First-principles data

compound; case; functional; remark; result
single O vacancy in the near-interface region of an amorphous Al2O3/(-201)-oriented β-Ga2O3 structure; 3.4 Å into the amorphous Al2O3 from interface 2, at a site bonded to 3 Al, Fermi level at the VBM of β-Ga2O3, against O2 molecules; HISS; "one site in one model; a nearby site is lower; a lower state of another sort isn't counted; a lower structure may be missing; not checked against measurements"; formation energy for a defect charge of +2 -2.97 eV
one added water molecule (whole or as two hydroxyls) in amorphous In-Ga-Zn oxide (In:Ga:Zn = 3:2:1); at a site beside a void where it rests at charge 0 as two hydroxyls, with O bonded to Ga at 1.92 Å, In at 2.19 Å, In at 2.40 Å, and O bonded to In at 2.07 Å, In at 2.13 Å, Fermi level at the conduction band minimum, against water vapour; hybrid DFT (HSE06); "a learned potential made the glass; not checked against measurements, and a related check on crystals missed; without dispersion; one site in one model"; energy of formation for charge state 0 -1.18 eV
F on O's site in amorphous In-Ga-Zn oxide (In:Ga:Zn = 1:1:4); at an O site originally bonded to Ga at 1.82 Å, Zn at 1.89 Å, Zn at 1.92 Å, Fermi level at the conduction band minimum, against ½F2 and ½O2; DFT (r2SCAN); "a learned potential made the glass; not checked against measurements; one site in one model; in a larger cell the conduction band may take its electrons"; energy of formation for charge state -1 1.80 eV
adsorbed MoO2(acac) on the molybdenum (110) surface; acac: acetylacetonate; r2SCAN+rVV10//rev-vdW-DF2; the same calculation in rev-vdW-DF2 missed its lab check; ΔE_f [Mo(s), CH4(g), H2O(g), H2(g) reference] 0.78 eV
N-for-O substitution in amorphous Ga-Zn oxide with 2 Ga to every 1 Zn; at an O site originally bonded to Ga at 1.81 Å, Ga at 1.88 Å, Zn at 1.99 Å, Fermi level at the conduction band minimum, against ½N2 and ½O2; HSE06 (relaxed in HSE06); "a learned potential made the glass; not checked against measurements, and a related check on crystals missed; one site in one model"; "energy of formation for charge state +1 6.18 eV; energy of formation for charge state 0 4.50 eV; energy of formation for charge state -1 3.49 eV"
adsorbed Ta(NH)F4 on ε-TaN(10-11) (N termination); -; optB88-vdW//rev-vdW-DF2; "the same calculation in rev-vdW-DF2 missed its lab check; some starts fell apart, so it may be short-lived"; ΔE_f [Ta(s), HF(g), NH3(g), H2(g) reference] -9.04 eV
CHC adsorbed on the Si-terminated NiSi2(111) surface; -; rev-vdW-DF2; this method missed its lab check; ΔE_f [CH4(g)/H2(g) reference] 3.74 eV
P adatom on Rh(211); -; rev-vdW-DF2; this method missed its lab check; ΔE_f [PH3(g)/H2(g) reference] -2.93 eV
an N vacancy near the interface of Si3N4 on the polar faces of Al0.25Ga0.75N; 3.7 Å into the amorphous Si3N4 from interface 2, the N face, (000-1), of Al0.25Ga0.75N against Si3N4, at a site bonded to 3 Si, Fermi level at the VBM of Al0.25Ga0.75N, against N2 molecules; DFT (r2SCAN); "one site in one model; includes a wider rearrangement of the stack; not converged with the cell's size; not checked against measurements"; formation energy for a defect charge of -1 3.27 eV
Al(C2H5)3Cl on Al/Co-terminated CoAl(110); -; r2SCAN+rVV10//rev-vdW-DF2; "the same calculation in rev-vdW-DF2 missed its lab check; the slab's lower magnetic state isn't used"; ΔE_f [Al(s), CH4(g), HCl(g), H2(g) reference] 1.51 eV
CH2C(CH2)CH2O adsorbate on Ru(0001); -; rev-vdW-DF2; this method missed its lab check; ΔE_form with CH4, H2O and H2 gases as the energy reference 2.65 eV
Al(CH3)3Cl adsorbed on Al-terminated Al3Ta(110); -; r2SCAN+rVV10//rev-vdW-DF2; the same calculation in rev-vdW-DF2 missed its lab check; ΔE_f [Al(s), CH4(g), HCl(g), H2(g) reference] -0.31 eV
Al(acac)I adsorbed on Al/Rh-terminated RhAl(110); acac: acetylacetonate; optB88-vdW//rev-vdW-DF2; "the same calculation in rev-vdW-DF2 missed its lab check; a pose with a barely broken bond is lower; some starts fell apart, so it may be short-lived"; formation energy with Al(s), CH4(g), H2O(g), HI(g) and H2(g) as reference species -0.09 eV
MoO(NH)Cl3 adsorbed on Mo/N-terminated β-Mo2N(001); -; r2SCAN+rVV10//rev-vdW-DF2; the same calculation in rev-vdW-DF2 missed its lab check; formation energy with Mo(s), HCl(g), NH3(g), H2O(g) and H2(g) as reference species -6.72 eV
F interstitial in amorphous InGaZnO4; at a site where it rests at charge -1 as a fluoride ion, with F bonded to Ga at 1.91 Å, Zn at 2.09 Å, Fermi level at the conduction band minimum, against ½F2; HSE06 (relaxed in HSE06); "a learned potential made the glass; not checked against measurements; one site in one model"; energy of formation for charge state -1 -3.28 eV
F interstitial in 2:1:1 (In:Ga:Zn) amorphous In-Ga-Zn oxide; at a site where it rests at charge -1 as a fluoride ion, with F bonded to In at 2.14 Å, In at 2.22 Å, Fermi level at the conduction band minimum, against ½F2; hybrid DFT (HSE06); "a learned potential made the glass; not checked against measurements; one site in one model"; energy of formation for charge state -1 -3.23 eV